DFT results

Ag2HgZrS2TeSe (space group P1, no. 1) by MACE-MPA-0 (machine-learned potential) -> lowest Γ-point phonon frequency excluding acoustic modes (imaginary reported as negative) 20.40 cm⁻¹
Cd4Cl3FAt4 (space group I-42m, no. 121) by HSE06+D3 -> lowest Γ-point phonon frequency excluding acoustic modes (imaginary reported as negative) -103.0 cm⁻¹
delafossite copper indium oxide (space group R-3m, no. 166), +1.2% [0001]/[1-100] shear strain by SevenNet-0 (machine-learned potential) -> lowest Γ-point phonon frequency excluding acoustic modes (imaginary reported as negative) 109.8 cm⁻¹
Pb2CGe (space group R3m, no. 160) by DFT-PBEsol -> lowest Γ-point phonon frequency excluding acoustic modes (imaginary reported as negative) 23.32 cm⁻¹
SnSiC (space group Imm2, no. 44), lattice parameters set to GeSiC values by DFT (r2SCAN) -> lowest Γ-point phonon frequency excluding acoustic modes (imaginary reported as negative) 57.07 cm⁻¹
PdSnTe4 (space group C2/m, no. 12) by rVV10 -> lowest Γ-point phonon frequency excluding acoustic modes (imaginary reported as negative) 46.97 cm⁻¹
LaMgNi2Ga2 (space group P-3m1, no. 164), under 9 GPa pressure by HSEsol -> lowest Γ-point phonon frequency excluding acoustic modes (imaginary reported as negative) 114.0 cm⁻¹
SrNiSi2 (space group R-3m) by hybrid DFT (HSE06) -> lowest Γ-point phonon frequency excluding acoustic modes (imaginary reported as negative) 124.1 cm⁻¹
Mg2ZnI6 (space group C2/m, no. 12), lattice parameters set to Mg2CdI6 values by rVV10 -> lowest Γ-point phonon frequency excluding acoustic modes (imaginary reported as negative) 30.28 cm⁻¹
dimolybdenum trioxide (space group R-3c, no. 167), +1.5% uniaxial deformation along [11-20] by DFT (r2SCAN) -> lowest Γ-point phonon frequency excluding acoustic modes (imaginary reported as negative) 236.0 cm⁻¹
PdPt (space group C2/m, no. 12) by DFT-PBEsol -> lowest Γ-point phonon frequency excluding acoustic modes (imaginary reported as negative) 100.3 cm⁻¹
Re2CoZn (space group P4mm, no. 99) by HSEsol -> lowest Γ-point phonon frequency excluding acoustic modes (imaginary reported as negative) 135.9 cm⁻¹